## barium lutetium oxide Ba$_{3}$Lu$_{2}$O$_{6}$ (space group I4/mmm, tetragonal), on the lattice of Ba3In2O6
DSH results
theoretical VBM–CBM gap: 5.4 eV